Calculated properties

With DFT (r2SCAN), we obtain for Pd8PtSb2 (Immm) a CIE 1976 lightness of 82, a CIELAB red-green coordinate a* of 0.00, a CIELAB b* of 4 and a CIE 1976 a,b chroma of 4.
Calculations on AgRh4Te8 (F-43m) with r²SCAN+rVV10 yield a CIE 1976 lightness of 72, a CIELAB red-green coordinate a* of 1, a CIELAB b* of -2 and a CIE 1976 a,b chroma of 2.
Calculations on TbH2 (Fm-3m) with DFT (r2SCAN) yield a CIE 1976 lightness of 52, a CIELAB red-green coordinate a* of -10, a CIELAB b* of -15 and a CIE 1976 a,b chroma of 18.
With r²SCAN+rVV10, we obtain for BiInS2 (P2) a CIE 1976 lightness of 66, a CIELAB red-green coordinate a* of 2, a CIELAB b* of 4 and a CIE 1976 a,b chroma of 5.
With DFT (r2SCAN), we obtain for ReRh2Pt2 (I4/mmm) a CIE 1976 lightness of 89, a CIELAB red-green coordinate a* of 0.00, a CIELAB b* of 3 and a CIE 1976 a,b chroma of 3.
With DFT (r2SCAN), we obtain for LaNi3Ga4 (P4/mmm) a CIE 1976 lightness of 80, a CIELAB red-green coordinate a* of 0.00, a CIELAB b* of 7 and a CIE 1976 a,b chroma of 7.
Calculations on Mg5Rh2AgIn2 (P4/mbm) with DFT (r2SCAN) yield a CIE 1976 lightness of 85, a CIELAB red-green coordinate a* of 3, a CIELAB b* of 5 and a CIE 1976 a,b chroma of 6.
Calculations on InHfS2 (P3m1) with r²SCAN+rVV10 yield a CIE 1976 lightness of 58, a CIELAB red-green coordinate a* of 23, a CIELAB b* of -16 and a CIE 1976 a,b chroma of 28.
With DFT (r2SCAN), we obtain for RhTi3S6 (R-3) a CIE 1976 lightness of 67, a CIELAB red-green coordinate a* of 7, a CIELAB b* of 3 and a CIE 1976 a,b chroma of 8.
Calculations on CuAuIn (Imma) with DFT (r2SCAN) yield a CIE 1976 lightness of 85, a CIELAB red-green coordinate a* of 2, a CIELAB b* of 2 and a CIE 1976 a,b chroma of 3.
Calculations on Sr2SnSi (Amm2) with DFT (r2SCAN) yield a CIE 1976 lightness of 72, a CIELAB red-green coordinate a* of -3, a CIELAB b* of 2 and a CIE 1976 a,b chroma of 3.
With DFT (r2SCAN), we obtain for ScFeCoSi2 (I-4m2) a CIE 1976 lightness of 70, a CIELAB red-green coordinate a* of 5, a CIELAB b* of 1 and a CIE 1976 a,b chroma of 5.